DFT results

Zr2TaGe6 (C222)
functional: hybrid DFT (HSE06)
atomic volume: 17.2 Å³ per atom

Fe3S4 (C2/m)
functional: DFT (PBEsol)
average distance from the S site to its first coordination shell: 2.255 Å